According to r2SCAN, C6 Rb1 (space group No. 191) has a magnetization M of 0.00 Bohr magnetons per atom.
At the r²SCAN+rVV10 level, As7I3 (space group P-3) shows a magnetization M of 0.00 Bohr magnetons per atom.
At the r²SCANh level, Bi4 C1 Ge5 O18 (space group No. 6) shows a magnetization M of 0.00 Bohr magnetons per atom.
According to r²SCAN+rVV10, Ca3Mg5F16 (space group C2/c) has a magnetization M of 0.00 Bohr magnetons per atom.